Relaxed structures from a DFT study of these cases:
- tris(acetylacetonato)ruthenium adsorbed on amorphous HfO2 with 6.7 OH per nm²
- the reaction O-H* + Ru(acac)3 → O-Ru(acac)2* + Hacac (Ru(acac)3 = tris(acetylacetonato)ruthenium) on amorphous HfO2 with 6.7 OH per nm²
- the reaction Ru(acac)3 → Ru(acac)2* + acac* (Ru(acac)3 = tris(acetylacetonato)ruthenium) on amorphous HfO2 with 6.7 OH per nm²

They can include metastable forms and reference structures, such as a clean host or a free molecule. Learned potentials proposed many of the starting structures, and made any amorphous part.

A slab (C15H49Hf56O132Ru, net moment 1 μB), relaxed in r2SCAN+rVV10 with the first 98 atoms held:
253
Lattice="15.2472 0 0 -0.319 15.6743 0 0 0 35" pbc="T T F"
H 7.604 2.005 6
H -0.179 9.842 6
O 8.225 2.324 6.655
O 0.442 10.161 6.655
H 1.45 0.731 7.021
H 4.524 0.803 7.005
H 8.914 8.568 7.021
H 11.988 8.641 7.005
O 8.821 7.727 7.479
O 1.038 15.564 7.479
O 3.826 1.022 7.627
O 11.291 8.86 7.627
H 10.919 1.131 7.691
H 3.136 8.968 7.691
O 7.547 5.319 7.869
O -0.236 13.156 7.869
O 5.129 7.232 8.066
O 12.593 15.069 8.066
Hf 7.816 3.453 8.209
H 10.625 4.383 8.22
Hf 0.033 11.29 8.209
H 2.842 12.22 8.22
O 5.897 3.012 8.3
O 10.089 3.586 8.311
O 13.361 10.85 8.3
O 2.306 11.423 8.311
O 10.721 0.922 8.61
Hf 7.031 7.106 8.559
O 2.938 8.759 8.61
Hf 14.495 14.944 8.559
O 2.511 3.734 8.75
O 9.975 11.571 8.75
O 11.856 6.194 8.916
Hf 10.344 7.409 8.914
O 4.073 14.031 8.916
Hf 2.561 15.247 8.914
Hf 4.123 2.649 8.981
H 1.353 7.215 8.958
Hf 11.587 10.486 8.981
H 8.817 15.052 8.958
O 14.827 1.235 9.287
O 7.044 9.072 9.287
O 0.89 6.638 9.578
O 8.354 14.475 9.578
O 14.596 4.25 9.751
Hf 4.214 7.455 9.782
O 6.813 12.087 9.751
Hf 11.678 15.292 9.782
O 8.764 6.704 9.932
O 0.981 14.541 9.932
Hf 10.463 2.474 10.042
Hf 2.68 10.312 10.042
O 3.262 1.059 10.13
O 8.433 2.797 10.117
Hf 1.417 4.688 10.109
O 10.726 8.896 10.13
O 0.65 10.634 10.117
Hf 8.881 12.526 10.109
Hf 13.088 5.505 10.356
O 3.423 5.713 10.389
O 6.07 6.754 10.431
Hf 5.305 13.342 10.356
O 10.887 13.55 10.389
O 13.534 14.591 10.431
O 11.571 4.074 10.567
O 3.788 11.911 10.567
O 12.37 1.489 10.836
Hf 14.381 2.308 10.78
O 4.587 9.326 10.836
Hf 6.598 10.145 10.78
O 4.514 3.097 10.872
O 11.978 10.934 10.872
O 10.217 0.44 10.973
O 13.995 7.212 10.951
O 2.434 8.277 10.973
O 6.212 15.049 10.951
O 1.076 2.909 11.216
O 8.54 10.746 11.216
O 6.831 4.718 11.661
Hf 7.788 6.702 11.7
Hf 0.68 7.495 11.69
O 14.295 12.555 11.661
Hf 0.005 14.54 11.7
Hf 8.144 15.332 11.69
Hf 4.758 4.939 11.828
Hf 12.222 12.776 11.828
Hf 2.804 2.056 11.92
Hf 10.268 9.893 11.92
O 0.854 5.526 11.956
O 8.318 13.363 11.956
O 11.955 6.266 12.061
O 4.172 14.104 12.061
O 10.081 2.694 12.168
Hf 8.046 3.218 12.179
O 13.575 4.257 12.203
O 2.298 10.531 12.168
Hf 0.263 11.055 12.179
O 5.792 12.095 12.203
O 1.738 0.345 12.337
O 14.601 0.892 12.259
O 7.276 1.35 12.328
O 9.205 8.185 12.339
O 6.812 8.728 12.265
O 14.745 9.187 12.333
O 9.18 5.191 12.548
O 1.41 13.032 12.549
O 3.046 4.086 12.586
Hf 11.335 4.373 12.64
O 10.506 11.924 12.587
Hf 3.519 12.231 12.635
Hf 3.594 8.728 12.742
Hf 11.353 0.888 12.773
O 4.589 6.863 12.797
Hf 13.138 7.787 12.79
O 12.051 14.711 12.809
Hf 5.357 15.642 12.762
O 4.218 1.25 13.153
O 11.707 9.117 13.155
O 9.626 0.06 13.467
O 12.137 2.608 13.542
O 1.856 7.917 13.468
O 4.352 10.462 13.49
Hf 14.959 4.73 13.599
O 14.583 6.74 13.593
Hf 7.162 12.579 13.608
O 6.762 14.576 13.6
O 7.344 6.665 13.73
O 14.806 14.498 13.724
O 5.152 4.561 13.914
O 12.62 12.377 13.904
Hf 0.562 0.938 13.982
Hf 8.033 8.773 13.988
O 2.182 2.28 14.206
O 9.65 10.112 14.214
O 0.106 11.421 14.248
O 14.919 2.771 14.293
O 7.887 3.565 14.251
O 7.151 10.612 14.263
O 10.68 4.8 14.513
O 2.9 12.623 14.535
Hf 3.083 4.214 14.567
Hf 10.551 12.025 14.57
Hf 8.733 5.505 14.747
Hf 12.938 14.532 14.748
O 1.394 5.275 14.79
Hf 5.478 6.687 14.756
O 4.037 8.378 14.837
O 8.86 13.102 14.819
Hf 0.957 13.357 14.758
O 11.762 0.531 14.908
H 15.026 7.141 14.9
H 7.241 15.152 14.864
O 5.934 1.392 15.008
O 13.407 4.534 15.039
O 13.454 9.255 15.019
Hf 3.672 1.02 15.15
O 12.259 7.114 15.141
O 9.443 7.602 15.068
Hf 11.135 8.859 15.137
Hf 5.349 10.156 15.142
O 5.628 12.338 15.094
O 1.645 15.435 15.074
Hf 13.124 2.327 15.222
O 4.43 14.914 15.269
O 14.23 0.579 15.372
Hf 6.178 3.412 15.364
Hf 2.212 7.29 15.372
O 6.468 8.422 15.397
Hf 13.658 11.274 15.366
Hf 9.656 15.043 15.408
O 3.742 5.936 15.626
O 11.226 13.73 15.604
O 4.101 3.025 15.81
O 0.148 7.394 15.828
O 11.572 10.845 15.827
O 7.612 15.373 15.785
O 6.813 5.365 15.857
O 14.275 13.222 15.861
Hf 11.885 5.345 16.031
Hf 4.09 13.116 16.087
H 0.806 3.17 16.175
O 11.959 3.267 16.669
O 9.79 5.402 16.7
O 4.206 10.946 16.707
O 1.978 13.177 16.714
Hf 6.267 0.312 16.822
Hf 13.786 8.191 16.779
O 2.331 8.489 16.971
H 3.485 10.355 16.998
O 6.596 2.458 17.193
C 1.158 3.083 17.205
O 11.694 8.604 17.212
O 14.147 10.317 17.18
O 10.084 0.012 17.303
O 4.189 0.871 17.252
H 1.56 2.07 17.327
H 1.946 3.808 17.399
H 9.432 5.983 17.377
H 1.593 13.692 17.43
H 11.639 2.901 17.519
O 13.125 6.234 17.535
H 4.159 1.777 17.581
H 1.563 8.54 17.561
O 5.185 14.079 17.607
H 11.584 9.451 17.659
H 11.875 13.337 17.66
H 10.611 15.668 17.771
O 14.295 2.386 17.969
H 9.248 2.649 18.034
H 7.073 2.705 17.986
H 13.788 5.681 17.969
H 14.677 10.461 17.969
C 0.023 3.215 18.156
H 8.368 0.105 18.294
O 7.406 0.152 18.439
H 5.725 13.841 18.365
O 14.918 8.297 18.467
H 13.118 12.381 18.507
C 12.457 13.241 18.578
O 12.526 15.585 18.706
C 13.204 14.501 18.871
H 15.069 7.516 19.003
O 11.543 2.349 19.105
C 9.235 2.728 19.123
H 0.896 4.885 19.116
H 2.412 0 19.239
C 0.078 4.177 19.16
H -0.253 13.469 19.284
C 14.524 14.443 19.323
H 9.278 3.79 19.379
H 11.746 13.076 19.395
H 8.324 2.283 19.52
Ru 13.356 1.618 19.606
C 10.44 2.046 19.68
C 0.052 15.496 19.825
O 15.195 0.996 20.095
C 1.514 15.277 20.082
H 1.757 14.221 20.189
C 14.459 4.257 20.271
O 13.638 3.356 20.6
C 10.329 1.195 20.783
H 13.713 6.179 20.773
H 2.143 0.147 20.973
H 9.328 0.991 21.136
C 14.476 5.482 21.135
H 0.194 5.988 21.099
O 12.634 0.807 21.262
C 11.385 0.644 21.507
H 14.228 5.222 22.162
H 11.259 14.504 22.593
C 10.788 15.481 22.718
H 9.723 15.353 22.893
H 11.567 0.271 23.593

A slab (H28Hf56O126), relaxed in r2SCAN+rVV10 with the first 98 atoms held:
210
Lattice="15.2472 0 0 -0.319 15.6743 0 0 0 35" pbc="T T F"
H 7.604 2.005 6
H -0.179 9.842 6
O 8.225 2.324 6.655
O 0.442 10.161 6.655
H 1.45 0.731 7.021
H 4.524 0.803 7.005
H 8.914 8.568 7.021
H 11.988 8.641 7.005
O 8.821 7.727 7.479
O 1.038 15.564 7.479
O 3.826 1.022 7.627
O 11.291 8.86 7.627
H 10.919 1.131 7.691
H 3.136 8.968 7.691
O 7.547 5.319 7.869
O -0.236 13.156 7.869
O 5.129 7.232 8.066
O 12.593 15.069 8.066
Hf 7.816 3.453 8.209
H 10.625 4.383 8.22
Hf 0.033 11.29 8.209
H 2.842 12.22 8.22
O 5.897 3.012 8.3
O 10.089 3.586 8.311
O 13.361 10.85 8.3
O 2.306 11.423 8.311
O 10.721 0.922 8.61
Hf 7.031 7.106 8.559
O 2.938 8.759 8.61
Hf 14.495 14.944 8.559
O 2.511 3.734 8.75
O 9.975 11.571 8.75
O 11.856 6.194 8.916
Hf 10.344 7.409 8.914
O 4.073 14.031 8.916
Hf 2.561 15.247 8.914
Hf 4.123 2.649 8.981
H 1.353 7.215 8.958
Hf 11.587 10.486 8.981
H 8.817 15.052 8.958
O 14.827 1.235 9.287
O 7.044 9.072 9.287
O 0.89 6.638 9.578
O 8.354 14.475 9.578
O 14.596 4.25 9.751
Hf 4.214 7.455 9.782
O 6.813 12.087 9.751
Hf 11.678 15.292 9.782
O 8.764 6.704 9.932
O 0.981 14.541 9.932
Hf 10.463 2.474 10.042
Hf 2.68 10.312 10.042
O 3.262 1.059 10.13
O 8.433 2.797 10.117
Hf 1.417 4.688 10.109
O 10.726 8.896 10.13
O 0.65 10.634 10.117
Hf 8.881 12.526 10.109
Hf 13.088 5.505 10.356
O 3.423 5.713 10.389
O 6.07 6.754 10.431
Hf 5.305 13.342 10.356
O 10.887 13.55 10.389
O 13.534 14.591 10.431
O 11.571 4.074 10.567
O 3.788 11.911 10.567
O 12.37 1.489 10.836
Hf 14.381 2.308 10.78
O 4.587 9.326 10.836
Hf 6.598 10.145 10.78
O 4.514 3.097 10.872
O 11.978 10.934 10.872
O 10.217 0.44 10.973
O 13.995 7.212 10.951
O 2.434 8.277 10.973
O 6.212 15.049 10.951
O 1.076 2.909 11.216
O 8.54 10.746 11.216
O 6.831 4.718 11.661
Hf 7.788 6.702 11.7
Hf 0.68 7.495 11.69
O 14.295 12.555 11.661
Hf 0.005 14.54 11.7
Hf 8.144 15.332 11.69
Hf 4.758 4.939 11.828
Hf 12.222 12.776 11.828
Hf 2.804 2.056 11.92
Hf 10.268 9.893 11.92
O 0.854 5.526 11.956
O 8.318 13.363 11.956
O 11.955 6.266 12.061
O 4.172 14.104 12.061
O 10.081 2.694 12.168
Hf 8.046 3.218 12.179
O 13.575 4.257 12.203
O 2.298 10.531 12.168
Hf 0.263 11.055 12.179
O 5.792 12.095 12.203
O 1.739 0.347 12.338
O 14.599 0.889 12.263
O 7.28 1.349 12.331
O 9.204 8.186 12.337
O 6.816 8.725 12.264
O 14.742 9.184 12.328
O 1.407 13.03 12.548
O 3.047 4.082 12.595
Hf 11.308 4.39 12.632
O 9.194 5.191 12.551
O 10.511 11.917 12.595
Hf 3.526 12.228 12.635
Hf 3.591 8.725 12.744
Hf 11.364 0.883 12.751
O 4.59 6.865 12.791
Hf 13.145 7.801 12.769
O 12.053 14.704 12.803
Hf 5.354 15.634 12.778
O 4.226 1.263 13.152
O 11.686 9.085 13.159
O 9.636 0.06 13.463
O 12.134 2.617 13.493
O 1.848 7.911 13.468
O 4.358 10.458 13.482
Hf 14.961 4.732 13.605
O 14.549 6.73 13.604
Hf 7.169 12.574 13.605
O 6.782 14.578 13.594
O 7.349 6.662 13.727
O 14.809 14.499 13.728
O 5.153 4.566 13.918
O 12.619 12.391 13.911
Hf 0.577 0.931 13.989
Hf 8.041 8.768 13.992
O 2.186 2.274 14.228
O 7.889 3.572 14.247
O 9.655 10.11 14.235
O 0.102 11.411 14.243
O 14.929 2.766 14.262
O 7.157 10.608 14.258
O 10.696 4.787 14.534
O 2.901 12.611 14.529
Hf 3.082 4.212 14.581
Hf 10.554 12.035 14.579
O 1.389 5.27 14.802
Hf 8.736 5.508 14.759
Hf 5.475 6.687 14.752
O 4.033 8.379 14.834
O 8.865 13.112 14.815
Hf 0.963 13.351 14.758
Hf 12.945 14.522 14.751
O 11.786 0.542 14.869
H 15.007 7.151 14.922
H 7.25 15.132 14.859
O 5.949 1.403 15.011
O 13.42 9.236 15.013
Hf 13.133 2.323 15.14
O 13.415 4.497 15.087
O 9.451 7.582 15.068
Hf 5.352 10.155 15.137
O 5.633 12.338 15.073
O 1.655 15.423 15.067
Hf 3.683 1.021 15.153
Hf 11.142 8.861 15.16
O 4.441 14.912 15.202
O 12.258 7.091 15.271
O 14.239 0.585 15.393
Hf 6.184 3.419 15.372
Hf 2.201 7.29 15.378
O 6.469 8.42 15.391
Hf 13.658 11.263 15.373
Hf 9.661 15.065 15.382
O 3.739 5.943 15.62
O 11.224 13.753 15.623
O 4.107 3.027 15.822
O 0.132 7.405 15.841
O 11.58 10.858 15.823
O 7.629 15.367 15.778
O 6.823 5.374 15.856
O 14.28 13.214 15.858
Hf 11.887 5.301 16.07
Hf 4.105 13.134 16.066
O 12.031 3.142 16.742
O 9.786 5.316 16.712
O 4.223 10.964 16.698
O 2.002 13.174 16.703
Hf 6.303 0.335 16.825
Hf 13.748 8.17 16.802
O 2.324 8.504 16.959
H 3.498 10.386 17.001
H 11.271 2.645 17.073
O 10.114 0.253 17.212
O 4.221 0.84 17.232
O 6.654 2.475 17.186
O 11.677 8.684 17.241
O 14.143 10.295 17.168
H 1.634 13.659 17.446
H 9.407 5.798 17.452
H 1.557 8.568 17.549
H 4.139 1.72 17.617
O 13.026 6.243 17.598
H 11.599 9.559 17.638
O 5.235 14.086 17.565
H 10.925 0.115 17.708
H 7.13 2.693 17.99
H 14.612 10.476 17.986
H 8.394 0.269 18.323
H 5.739 13.831 18.342
O 7.433 0.208 18.437
H 13.341 5.94 18.45
O 14.859 8.266 18.492
H -0.116 7.522 19.031
